HSE06-D3(BJ)//r2SCAN+rVV10 predicts that the reaction O-H* + GeCl4 → O-GeCl3* + HCl on amorphous SiO$_{2}$ with 4.1 OH per 100 Å² of surface (1.45 nm² supercell) (remark: r2SCAN+rVV10 missed its lab check on barriers; a higher saddle may lie on the way; one patch of a glass that a learned potential made; the slab has a lower form) has a ΔE‡ relative to the separated reactants of 0.41 eV.